DFT results

[r²SCAN+rVV10] TiVI6 (space group Fdd2, #43): highest magnetic moment on any atom = 2.49 Bohr magnetons, saturation magnetization = 0.13 T, lowest energy among non-FM spin configurations, referenced to FM = 6.2 meV per magnetic atom
[DFT-r2SCAN] VSBr (space group Pmmn, #59) (remark: the magnetic order is undecided): highest magnetic moment on any atom = 1.79 Bohr magnetons, saturation magnetization = 0.33 T
[DFT-r2SCAN] CoMnO4 (space group P-421m): highest magnetic moment on any atom = 2.31 Bohr magnetons, saturation magnetization = 0.00 T, absolute spin polarisation at the Fermi level = 0.0 %, lowest energy among non-FM spin configurations, referenced to FM = -17.8 meV per magnetic atom
[DFT-r2SCAN] Fe7PdN (space group I-4m2, #119): highest magnetic moment on any atom = 3.04 Bohr magnetons, saturation magnetization = 2.21 T, absolute spin polarisation at the Fermi level = 48 %, lowest energy among non-FM spin configurations, referenced to FM = 126 meV per magnetic atom